{"formula": "hexagonal InGaO₃", "case": "(101̄0)-oriented surface, 11.5 Å thin film", "xc": "HSE06@PBE", "theoretical band gap [eV]": 2.6, "measured": "bulk InGaO3 (β-Ga2O3 type, C2/m): band gap = 3.3 eV (approximate)"}
{"formula": "Al₂SbAs", "sg": "P4̄m2, tetragonal", "xc": "HSE06", "theoretical band gap [eV]": 1.4}
{"formula": "PbSe", "case": "(110) film, about 9 Å thick", "xc": "PBEsol", "electron affinity [eV]": 3.7}
{"formula": "Cd₂GeSiO₆", "sg": "R3, rhombohedral", "xc": "HSE06", "theoretical widest gap near the Fermi level [eV]": 3.811, "theoretical gap between filled and empty levels [eV]": 3.811}
{"formula": "ZnPbNP", "sg": "P3m1, trigonal", "case": "(112̄0)-oriented surface, 5.7 Å thin film", "xc": "PBE+D3(BJ)", "remark": "doubtful", "density of states within about 0.2 eV of the Fermi level [states/eV per atom]": 0.278}
{"formula": "W₆Ta", "sg": "P1̄, triclinic", "xc": "PBEsol", "volume [Å³ per atom]": 16}
{"formula": "Cr₂In", "sg": "I4/mmm, tetragonal", "case": "(110)-oriented surface, 8.5 Å thin film", "xc": "LDA", "work function [eV]": 4.9}
{"formula": "RuSeTe", "sg": "Pmn2₁, orthorhombic", "case": "(100)-oriented surface, 9.9 Å thin film", "xc": "HSE06", "remark": "doubtful: the step to a band edge, which was taken from another method's bands, may not hold here", "theoretical band gap [eV]": 0.7}
{"formula": "alpha-gallium(III) oxide", "sg": "R3̄c, rhombohedral", "case": "(0001)-oriented surface, 9.1 Å thin film", "xc": "r²SCAN", "theoretical band gap [eV]": 3.3, "measured": "bulk Ga2O3 (α, corundum, R-3c): band gap = 5.1 eV"}
{"formula": "BaMnO3", "sg": "P63mc", "xc": "PW91", "largest spin moment on one atom [μB]": 2.718, "measured": "BaMnO3 (hexagonal, P63/mmc): ordered moment = 3 μB (for Mn, 1.8 K)"}
{"formula": "InGaPSb", "sg": "Pmm2, orthorhombic", "case": "As-on-Sb substitution, sublattice concentration 1/8", "xc": "PBE", "lattice constant a [Å]": 4.232, "lattice constant b [Å]": 4.292, "lattice constant c [Å]": 6.103, "mean distance from the doped site to its 4 nearest neighbours [Å]": 2.589, "change in volume per atom [%]": -1.402}
{"formula": "HfZr₂N₃", "sg": "Immm, orthorhombic", "case": "(001)-oriented surface, 4.8 Å thin film", "xc": "PBEsol", "density of states within about 0.2 eV of the Fermi level [states/eV per atom]": 0.635}